cubic CMn3Zn (Pm-3m), gallium substituting for zinc, 1 of 7 replaced by PBEsol+DMFT => maximum PM-phase persistent d-shell moment 2.677 μ_B, largest instantaneous d-electron local moment 3.075 μ_B
TaRuCo (P63/mmc), (10-10) surface, 7.3 Å film by PBEsol+DMFT => maximum PM-phase persistent d-shell moment 0.712 μ_B, largest instantaneous d-electron local moment 1.518 μ_B, mass enhancement m*/m 2.057
orthorhombic iron dinitride (FeN2) (Pnnm) by PBEsol+DMFT => maximum PM-phase persistent d-shell moment 0.811 μ_B, largest instantaneous d-electron local moment 1.770 μ_B
MnAl6 (Cmcm), Ni substituting for Mn, 1 in 4 by PBEsol+DMFT => maximum PM-phase persistent d-shell moment 0.248 μ_B, largest instantaneous d-electron local moment 1.889 μ_B
monoclinic FePdSb4(010) (P2_1/c), film 6.4 angstroms in thickness by PBEsol+DMFT => maximum PM-phase persistent d-shell moment 0.703 μ_B, largest instantaneous d-electron local moment 1.794 μ_B, mass enhancement m*/m 1.596
CoIr, (010) slab, ~8 Å thick ({0001} of the parent hexagonal lattice), outermost Co replaced by Ni by PBEsol+DMFT => maximum PM-phase persistent d-shell moment 0.522 μ_B, largest instantaneous d-electron local moment 1.556 μ_B, mass enhancement m*/m 1.511
Pd4AuSn (C2/m) by PBEsol+DMFT => maximum PM-phase persistent d-shell moment 0.015 μ_B, largest instantaneous d-electron local moment 0.653 μ_B, mass enhancement m*/m 1.034
Mn3Ge (P63/mmc) by PBEsol+DMFT => maximum PM-phase persistent d-shell moment 1.544 μ_B, largest instantaneous d-electron local moment 2.429 μ_B
monoclinic H2MnPCO6 (C2/m) by PBEsol+DMFT => maximum PM-phase persistent d-shell moment 4.875 μ_B, largest instantaneous d-electron local moment 4.887 μ_B
Ca3Cu2Ni2As4 (P-3m1) by PBEsol+DMFT => maximum PM-phase persistent d-shell moment 0.075 μ_B, largest instantaneous d-electron local moment 1.030 μ_B
NiBi4 (P4/nbm), (100) surface, 9.7 Å film by PBEsol+DMFT => maximum PM-phase persistent d-shell moment 0.045 μ_B, largest instantaneous d-electron local moment 0.981 μ_B, mass enhancement m*/m 1.068
wolframite-type nickel molybdate, nitrogen substituting for oxygen (next to 1 Mo and 2 Ni), 1 of 16 replaced by PBEsol+DMFT (remark: not the ground state) => maximum PM-phase persistent d-shell moment 1.789 μ_B, largest instantaneous d-electron local moment 1.857 μ_B